Computed values

Task: estimate the Stillinger-Weber (force field) result for wurtzite cadmium sulfide (space group P63mc, hexagonal) (+1.5% (0001) biaxial strain).
Answer: elastic strain energy 4.714 meV/atom and mean in-plane stress σ∥ (positive = tensile) 1.984 GPa

Task: estimate the PET-OMat-S (machine-learned potential) result for Ba2LaTaO6 (space group R-3) (+1% biaxial strain in the (0001) plane).
Answer: elastic strain energy 2.177 meV/atom and mean in-plane stress σ∥ (positive = tensile) 2.098 GPa

Q: What does r2SCAN give for ordered Hg0.5Zn0.5Te (space group R3m, rhombohedral) ([1-100]–[0001] shear strain: +4.5%)?
A: The elastic strain energy is 3.280 meV/atom and the τ is 0.728 GPa.

Q: What does EAM (force field) give for Cr3Si-type Mo3Al ((001)-plane biaxial strain: +2.4%, cell clamped out of plane)?
A: The elastic strain energy is 29.92 meV/atom and the mean in-plane stress σ∥ (positive = tensile) is 11.84 GPa.

Task: estimate the CHGNet 0.3.0 (machine-learned potential) result for HfTiNb2C2N2 (space group P3m1) (+2% uniaxial strain along [11-20]).
Answer: elastic strain energy 2.607 meV/atom and uniaxial stress (+ tensile, − compressive) 3.743 GPa

Task: estimate the PET-OMat-S (machine-learned potential) result for Nb2WMo (space group P2/m) (-2.4% biaxial strain in the (100) plane).
Answer: elastic strain energy 13.58 meV/atom and mean in-plane stress σ∥ (positive = tensile) -5.649 GPa

Q: What does PBEsol give for N8 O6 Sc1 Si6 Y3 (space group Cm, monoclinic) (under uniaxial strain of +0.5% in the [100] direction)?
A: The elastic strain energy is 0.229 meV/atom and the uniaxial stress (+ tensile, − compressive) is 1.433 GPa.

Task: estimate the MACE-MPA-0 (machine-learned potential) result for a sheet of Hf3S2Se2Te2 (+0.5% biaxial strain in its plane).
Answer: elastic strain energy 0.406 meV/atom and average in-plane stress σ2D (+ tensile, − compressive) 0.313 N/m

Task: estimate the PET-OMat-S (machine-learned potential) result for Fe2Co5 (space group I4/mmm) (-1.5% biaxial strain in the (001) plane, other dimensions held).
Answer: elastic strain energy 4.939 meV/atom and mean in-plane stress σ∥ (positive = tensile) -4.565 GPa

Q: What does PBE+D3(BJ) give for stannite-type Cu2ZnGeTe4 (+1.6% (001) biaxial strain)?
A: The elastic strain energy is 2.458 meV/atom and the mean in-plane stress σ∥ (positive = tensile) is 0.887 GPa.

Task: estimate the PET-MAD-S 1.6 (machine-learned potential) result for Ba1 Ca1 O6 Ti2 (space group I-42m, tetragonal) ((100)-plane biaxial strain: +3.6%, cell clamped out of plane).
Answer: elastic strain energy 37.93 meV/atom and mean in-plane stress σ∥ (positive = tensile) 12.90 GPa

Q: What does PBEsol give for sodium carbonate (space group C2/m, monoclinic) (under uniaxial strain of +3% in the [001] direction, other dimensions fixed)?
A: The elastic strain energy is 1.571 meV/atom and the uniaxial stress (+ tensile, − compressive) is 1.810 GPa.

Q: What does PET-MAD-S 1.6 (machine-learned potential) give for wurtzite gallium phosphide (-1% (0001) biaxial strain)?
A: The elastic strain energy is 2.484 meV/atom and the mean in-plane stress σ∥ (positive = tensile) is -2.002 GPa.

Q: What does RPBE give for C1 Si6 Sn1 (space group P-42m, tetragonal) (under uniaxial strain of +1.5% in the [001] direction)?
A: The elastic strain energy is 1.366 meV/atom and the uniaxial stress (+ tensile, − compressive) is 1.580 GPa.

Q: What does PET-MAD-S 1.6 (machine-learned potential) give for Ge2 Hf1 O8 Zr1 (space group I-4, tetragonal) (under uniaxial strain of -1% in the [110] direction)?
A: The elastic strain energy is 0.924 meV/atom and the uniaxial stress (+ tensile, − compressive) is -2.923 GPa.

Task: estimate the rigid-ion Morse (force field) result for titanium orthosilicate (space group P63mc, hexagonal) (+0.5% (0001) biaxial strain).
Answer: elastic strain energy 0.552 meV/atom and mean in-plane stress σ∥ (positive = tensile) 0.921 GPa

Task: estimate the MACE-MPA-0 (machine-learned potential) result for O6 Sc1 Sr2 Ta1 (space group C2/c, monoclinic) (+1% (001) biaxial strain).
Answer: elastic strain energy 2.124 meV/atom and mean in-plane stress σ∥ (positive = tensile) 2.507 GPa

Q: What does PET-MAD-S 1.6 (machine-learned potential) give for a 2D slab of Cd1 Mo1 O6 Se1 (biaxial in-plane strain ε = -3%)?
A: The elastic strain energy is 11.61 meV/atom and the average in-plane stress σ2D (+ tensile, − compressive) is -4.427 N/m.

Q: What does PET-OMat-S+D3(BJ) (machine-learned potential) give for As1 Li2 P1 S6 (space group Cm, monoclinic) ((100)-plane biaxial strain: +3%, cell clamped out of plane)?
A: The elastic strain energy is 5.604 meV/atom and the mean in-plane stress σ∥ (positive = tensile) is 1.394 GPa.

Task: estimate the LDA result for lead selenide (space group Cmcm, orthorhombic) (under uniaxial strain of +1.2% in the [100] direction).
Answer: elastic strain energy 0.663 meV/atom and uniaxial stress (+ tensile, − compressive) 0.648 GPa

Task: estimate the PBE result for Pb1 Si9 (space group I-4, tetragonal) ([110]–[001] shear strain: +5.4%).
Answer: elastic strain energy 13.05 meV/atom and τ 3.514 GPa

Q: What does PET-OMAD-S (machine-learned potential) give for Lu2 Nb1 O8 Ta1 (space group Immm, orthorhombic) (under uniaxial strain of -1.2% in the [001] direction)?
A: The elastic strain energy is 0.960 meV/atom and the uniaxial stress (+ tensile, − compressive) is -2.076 GPa.

Task: estimate the PET-OMAD-S (machine-learned potential) result for La2O2Se (space group P-3m1) (+1% biaxial strain in the (10-10) plane).
Answer: elastic strain energy 1.510 meV/atom and mean in-plane stress σ∥ (positive = tensile) 1.228 GPa

Task: estimate the GFN1-xTB (tight binding) result for Al2 As1 Ga2 P2 Sb1 (space group Cm, monoclinic) ((100)-plane biaxial strain: -1.5%, cell clamped out of plane).
Answer: elastic strain energy 5.491 meV/atom and mean in-plane stress σ∥ (positive = tensile) -2.627 GPa

Task: estimate the PET-MAD-S 1.6 (machine-learned potential) result for BaSrPt10 (space group P6/mmm) (+1% biaxial strain in the (0001) plane).
Answer: elastic strain energy 2.600 meV/atom and mean in-plane stress σ∥ (positive = tensile) 2.158 GPa

Q: What does PBE give for rock-salt strontium telluride (under uniaxial strain of +2% in the [111] direction)?
A: The elastic strain energy is 1.783 meV/atom and the uniaxial stress (+ tensile, − compressive) is 0.789 GPa.

Q: What does PET-OMat-S (machine-learned potential) give for Ag2 Al3 Ni1 (space group P4/mmm, tetragonal) (-1.5% (001) biaxial strain)?
A: The elastic strain energy is 1.470 meV/atom and the mean in-plane stress σ∥ (positive = tensile) is -1.089 GPa.

Q: What does LDA give for Cs2 O8 Rb1 Ta1 (space group I-42m, tetragonal) (+3% (001) biaxial strain)?
A: The elastic strain energy is 8.134 meV/atom and the mean in-plane stress σ∥ (positive = tensile) is 2.419 GPa.

Q: What does PBE+D3(BJ) give for As2 Sb2 Se1 Te5 (space group Pm, monoclinic) (-0.5% (001) biaxial strain)?
A: The elastic strain energy is 0.356 meV/atom and the mean in-plane stress σ∥ (positive = tensile) is -0.390 GPa.

Q: What does TPSS give for As1 Ga1 In3 N3 (space group Amm2, orthorhombic) ([001]–[100] shear strain: +4.5%)?
A: The elastic strain energy is 5.602 meV/atom and the τ is 2.271 GPa.

Task: estimate the MEAM (force field) result for Co1 Pd1 (space group P-3m1, trigonal) (-3% (0001) biaxial strain) (remark: not the ground state).
Answer: elastic strain energy 29.79 meV/atom and mean in-plane stress σ∥ (positive = tensile) -13.30 GPa

Task: estimate the PET-OMat-S (machine-learned potential) result for Ge1 Pb5 Sn2 (space group P3m1, trigonal) (under uniaxial strain of +0.75% in the [0001] direction).
Answer: elastic strain energy 0.303 meV/atom and uniaxial stress (+ tensile, − compressive) 0.326 GPa